When YRu<sub>2</sub>SiP (I4mm, #107) is calculated with LDA, the DOS near E<sub>F</sub> (about ±0.2 eV) is 0.340 states/eV per atom.

When Hf3Nb5Ru4 (I4/mmm) is calculated with r2SCAN (remark: without LO-TO splitting), the highest optical phonon frequency at Γ is 235 1/cm.

We ran HSE06 on SrCa3N2F2 (R-3m) (remark: doubtful) and found that its direction-averaged hole mass m<sub>h</sub> (harmonic mean) is 2.025 m0.

When RbBaP (F-43m, #216) is calculated with r2SCAN+rVV10, the computed VBM–CBM gap is 1.2 eV.